Compound; Symmetry; Case; Method; Result
Lu2Pt2BiSb; I-42d, no. 122; -; HSE06; calculated band gap E_g 0.00 eV
LaNiBi; F-43m; temperature: 300; Boltzmann equation in r2SCAN; "directionally averaged lattice thermal conductivity κ_L at room temperature from the r2SCAN phonon BTE 3.40 W/(m K); 300 K lattice thermal conductivity (LTC) in the lowest-κ direction from r2SCAN Boltzmann transport calculations 3.40 W/(m K); ratio of κ_L in the most conductive direction to that in the least conductive at room temperature (Boltzmann transport, r²SCAN) 1.00; average phonon broadening relative to mode frequency at room temperature from the BTE with the r2SCAN functional 2.00 %; ratio of coherence conductivity κ_c to total lattice thermal conductivity κ_L at room temperature (BTE with the r2SCAN functional) 3.02 %"